formula, symmetry, system, method, remark, result
SnMnS3, P21/m, -, PET-OMat-S (machine-learned potential), -, ΔH_f -0.44 eV atom⁻¹
CrB-type yttrium monosilicide, -, -, PET-MAD-S 1.6 (machine-learned potential), -, cell volume per atom 21.8 Å³ per atom
PbCdSe2, P63mc, -4.5% strain applied along the [11-20] axis, PET-OMAD-S (machine-learned potential), -, strain-induced change in total energy 5.920 meV per atom; applied uniaxial stress (σ > 0 for tension) -1.467 GPa
MnPtGa2, P4/mmm, -, MACE-MPA-0 (machine-learned potential), not the ground state, ΔH_f -0.34 eV atom⁻¹
HfZrZn12In2, I4/mmm, -, DFT (PBEsol), -, "c33 102.2 GPa; c44 21.58 GPa; Hill-averaged Poisson ratio 0.343; speed of sound (longitudinal, polycrystalline) 3.939 km/s; polycrystalline transverse sound velocity 1.927 km/s; Debye temperature from elastic constants 254.0 K"
Pb3HgTe4, P-43m, -, SevenNet-l3i5 (machine-learned potential), without LO-TO splitting, top zone-centre optical mode 103 1/cm
HfVN2, Pmmn, -, r2SCAN meta-GGA, not the ground state; doubtful, density of electronic states g(E) within roughly 0.2 eV on either side of the Fermi level 0.576 states/eV per atom
W2S3Se, Cm, -, DFT-LDA, -, computed VBM–CBM gap 0.92 eV
B2ClBr5, Pm, at 1 GPa, rev-vdW-DF2, -, computed VBM–CBM gap 3.39 eV
half-Heusler TiPtGe, -, "+1.5% [110] uniaxial strain, lateral dimensions fixed", PET-MAD-S 1.6 (machine-learned potential), -, strain-induced change in total energy 2.967 meV per atom; applied uniaxial stress (σ > 0 for tension) 3.638 GPa
SrCa4MgO6, C2/m, -, MS-PBEl, doubtful: it includes the strain energy of another functional's geometry, ΔH_f -2.74 eV atom⁻¹
Sc2Ru3Co, R-3m, -, r2SCAN meta-GGA, -, cell volume per atom 15.5 Å³ per atom